anatase-phase TiO<sub>2</sub>, (101)-oriented single-domain C2/m film, biaxial misfit strain u<sub>m</sub> = -0.5%, crystal axes of parent anatase, 0 K, fixed-strain boundary conditions by PBEsol (remark: the same calculation in r2SCAN+rVV10 missed its lab check) -> through-thickness large-signal dielectric constant κ for a ±1 MV/cm field swing 61.2, induced polarization along the film normal at E = 1 MV/cm 5.33 μC/cm², capacitive energy density at 1 MV/cm (E ⊥ film plane) 2.64 J/cm³
rutile TiO<sub>2</sub> with 1 Ti replaced by Ga and 1 by Sb in a supercell of 8 formula units, energetically preferred among the configurations studied, no residual stress, space group No. 44 (Imm2), a ≤ b (ideal rutile host axes), monodomain at 0 K with strain held fixed by r²SCAN+rVV10 with PBEsol's Born charges and ε∞ (remark: this method missed its lab check; the cell is polar, so this may be a frozen ferroelectric's response; undoped rutile TiO2 comes out much too soft) -> secant permittivity along b between ±1 MV/cm 122, induced polarization ΔP along b at E = 1 MV/cm 10.74 μC/cm², dielectric energy density at an applied field of 1 MV/cm in the b direction 4.84 J/cm³
(001)-oriented SrTiO<sub>3</sub>/BaZrO<sub>3</sub> perovskite superlattice, 1 and 1 cation planes in turn, stress-free, space group Pc, pseudocubic axes a ≤ b, single domain at 0 K and fixed strain by PBEsol (remark: the same calculation in r2SCAN+rVV10 missed its lab check; the cell is polar, so this may be a frozen ferroelectric's response; omits the quantum motion that keeps real SrTiO3 non-polar) -> out-of-plane dielectric constant between fields of ±1 MV/cm 53.4, polarization induced by 1 MV/cm (normal to the layers, in the stiffer sense) 4.44 μC/cm², energy density stored at 1 MV/cm (normal to the layers, in the stiffer sense) 2.18 J/cm³, polarization induced by 1 MV/cm (normal to the layers, in the softer sense) 4.85 μC/cm², energy density stored at 1 MV/cm (normal to the layers, in the softer sense) 2.43 J/cm³
NaTaO<sub>3</sub> (perovskite), epitaxial (001) film, in-plane biaxial strain of -2%, orthorhombic Pnma, pseudocubic a ≤ b, monodomain, 0 K, strain held fixed by r²SCAN+rVV10 with PBEsol's Born charges and ε∞ (remark: this method missed its lab check; the soft mode is very sensitive to the pseudopotentials) -> through-thickness large-signal dielectric constant κ for a ±1 MV/cm field swing 189, induced polarization along the film normal at E = 1 MV/cm 16.64 μC/cm², capacitive energy density at 1 MV/cm (E ⊥ film plane) 5.59 J/cm³
LaGaO<sub>3</sub> (perovskite), space group Pnma, unstressed, pseudo-cubic axes ordered a ≤ b ≤ c, fixed-strain monodomain response at 0 K by r²SCAN+rVV10 with PBEsol's Born charges and ε∞ (remark: not checked against measurements) -> large-signal permittivity along c over ±1 MV/cm 27.2, c-axis induced polarization at E = 1 MV/cm 2.32 μC/cm², energy storage density at 1 MV/cm along c 1.15 J/cm³
perovskite SrTiO<sub>3</sub>:Ba (1 Ba_Sr per 4 f.u.), (110) film clamped to the lattice of SrRuO3, space group Pm, pseudocubic axes a ≤ b, single domain at 0 K and fixed strain by r²SCAN+rVV10 with PBEsol's Born charges and ε∞ (remark: this method missed its lab check; functionals give different space groups; for one orientation of the dopants; seems to include a switch that may be irreversible; the cell is polar, so this may be a frozen ferroelectric's response; omits the quantum motion that keeps real SrTiO3 non-polar) -> through-thickness large-signal dielectric constant κ for a ±1 MV/cm field swing 318, induced polarization along the film normal at E = 1 MV/cm (stiffer bias polarity) 7.46 μC/cm², energy-storage density W at 1 MV/cm normal to the film in the stiffer sense 3.29 J/cm³
perovskite SrHfO<sub>3</sub> supercell of 8 formula units with 1 Hf replaced by Ca and 1 O removed, most stable configuration found, fully relaxed, P1 symmetry, pseudocubic a ≤ b ≤ c, clamped single-domain values at 0 K by LDA (remark: not checked against measurements; the cell is polar, so this may be a frozen ferroelectric's response) -> ε<sub>r</sub> along a between E = −1 and +1 MV/cm 33.4, induced polarization along the a axis at 1 MV/cm for the stiffer field polarity 2.76 μC/cm², stored energy density ∫E dP from 0 to 1 MV/cm along a, in the stiffer sense 1.36 J/cm³, induced polarization P<sub>ind</sub> (1 MV/cm, E ∥ a, softer sense) 2.98 μC/cm², energy stored per unit volume at 1 MV/cm along a, in the more easily polarised sense 1.49 J/cm³
(Ga, P) co-doped anatase TiO<sub>2</sub> (1 Ga_Ti + 1 P_Ti in 8 f.u.), lowest-energy configuration found, relaxed to zero stress, space group P1, parent anatase axes with a ≤ b, single domain at 0 K and constant strain by PBEsol (remark: the same calculation in r2SCAN+rVV10 missed its lab check; the cell is polar, so this may be a frozen ferroelectric's response) -> secant permittivity along b between ±1 MV/cm 37.8, induced polarisation along the b axis at 1 MV/cm, in the stiffer sense 3.23 μC/cm², charged energy density for a b-axis field of 1 MV/cm with the dielectrically stiffer polarity 1.61 J/cm³, b-axis polarisation at 1 MV/cm relative to zero field (softer sense) 3.29 μC/cm², volumetric capacitive energy density at 1 MV cm⁻¹ along b, for the field sign giving the larger induced polarization 1.65 J/cm³
aluminum-doped TiO<sub>2</sub> anatase (2 Al in place of titanium and 1 vacant oxygen site in 8 formula units), lowest arrangement found, (101) film at +2% biaxial strain, space group P-1, the ideal anatase cell's axes, single domain at 0 K and fixed strain by r²SCAN+rVV10 with PBEsol's Born charges and ε∞ (remark: this method missed its lab check; for one orientation of the dopants) -> through-thickness large-signal dielectric constant κ for a ±1 MV/cm field swing 15.6, induced polarization along the film normal at E = 1 MV/cm 1.29 μC/cm², capacitive energy density at 1 MV/cm (E ⊥ film plane) 0.64 J/cm³
rutile TiO<sub>2</sub>, epitaxial (001) film retaining 50% of the pseudomorphic strain on RhO<sub>2</sub>, space group P42/mnm, indexed on the ideal rutile cell with a ≤ b, monodomain, fixed strain, T = 0 K by LDA (remark: the same calculation in r2SCAN+rVV10 missed its lab check; undoped rutile TiO2 comes out much too soft) -> through-thickness large-signal dielectric constant κ for a ±1 MV/cm field swing 219, induced polarization along the film normal at E = 1 MV/cm 19.27 μC/cm², capacitive energy density at 1 MV/cm (E ⊥ film plane) 9.10 J/cm³
RP-structured Ca<sub>3</sub>Zr<sub>2</sub>O<sub>7</sub>, (001) film at -2% biaxial strain, space group Cmc21, the ideal Ruddlesden-Popper cell's axes a ≤ b, single domain at 0 K and fixed strain by LDA (remark: not checked against measurements) -> through-thickness large-signal dielectric constant κ for a ±1 MV/cm field swing 32.0, induced polarization along the film normal at E = 1 MV/cm 2.74 μC/cm², capacitive energy density at 1 MV/cm (E ⊥ film plane) 1.36 J/cm³
rutile-phase TiO<sub>2</sub> containing 1 Al in place of Ti and 1 F in place of O per 8 formula units, lowest-energy config. found, (110) film, 0% biaxial strain, SG Cm, ideal rutile axes a ≤ b, single-domain, 0 K, const. strain by r²SCAN+rVV10 with PBEsol's Born charges and ε∞ (remark: this method missed its lab check; the field probably drives it into or near another form; the cell is polar, so this may be a frozen ferroelectric's response; undoped rutile TiO2 comes out much too soft) -> through-thickness large-signal dielectric constant κ for a ±1 MV/cm field swing 130, induced polarization along the film normal at E = 1 MV/cm (stiffer bias polarity) 6.25 μC/cm², energy-storage density W at 1 MV/cm normal to the film in the stiffer sense 2.97 J/cm³
perovskite SrHfO3 with 1 Y for Hf and 1 interstitial H in 8 formula units, lowest arrangement found, stress-free, space group P1, pseudocubic axes a ≤ b ≤ c, single domain at 0 K and fixed strain by LDA (remark: not checked against measurements) -> large-signal permittivity along c over ±1 MV/cm 29.4, field-induced polarization at 1 MV/cm along c (stiffer field polarity) 2.48 μC/cm², dielectric energy density at 1 MV/cm along the stiffer of the ±c directions 1.24 J/cm³, induced dipole moment per unit volume at 1 MV/cm along +c or −c, whichever is dielectrically softer 2.55 μC/cm², c-axis energy storage density (ESD) at 1 MV/cm for the softer polarity 1.28 J/cm³
rutile TiO2 with 1 Al for Ti and 1 Sb for Ti in 8 formula units, lowest arrangement found, stress-free, space group Imm2, the ideal rutile cell's axes a ≤ b, single domain at 0 K and fixed strain by r²SCAN+rVV10 with PBEsol's Born charges and ε∞ (remark: this method missed its lab check; functionals disagree on whether it's polar; undoped rutile TiO2 comes out much too soft) -> large-signal permittivity along c over ±1 MV/cm 102, field-induced polarization at 1 MV/cm along c (stiffer field polarity) 8.84 μC/cm², dielectric energy density at 1 MV/cm along the stiffer of the ±c directions 4.28 J/cm³, induced dipole moment per unit volume at 1 MV/cm along +c or −c, whichever is dielectrically softer 9.00 μC/cm², c-axis energy storage density (ESD) at 1 MV/cm for the softer polarity 4.36 J/cm³
anatase TiO2 with 2 La for Ti and 1 W for Ti in 8 formula units, lowest arrangement found, stress-free, space group P1, the ideal anatase cell's axes a ≤ b, single domain at 0 K and fixed strain by r²SCAN+rVV10 with PBEsol's Born charges and ε∞ (remark: this method missed its lab check; the anatase cell is probably only metastable; the anatase cell is partly reconstructed) -> ε<sub>r</sub> along a between E = −1 and +1 MV/cm 42.3, induced polarization along the a axis at 1 MV/cm for the stiffer field polarity 3.06 μC/cm², stored energy density ∫E dP from 0 to 1 MV/cm along a, in the stiffer sense 1.45 J/cm³, induced polarization P<sub>ind</sub> (1 MV/cm, E ∥ a, softer sense) 4.26 μC/cm², energy stored per unit volume at 1 MV/cm along a, in the more easily polarised sense 2.19 J/cm³
Sn-substituted anatase TiO<sub>2</sub> (7 Sn on Ti sites per 8 formula units), stress-free P-42m structure, single quasirandom configuration, ideal anatase frame with a ≤ b, single-domain state at fixed strain and 0 K by LDA (remark: the same calculation in r2SCAN+rVV10 missed its lab check) -> secant permittivity along b between ±1 MV/cm 12.0, induced polarization ΔP along b at E = 1 MV/cm 0.97 μC/cm², dielectric energy density at an applied field of 1 MV/cm in the b direction 0.48 J/cm³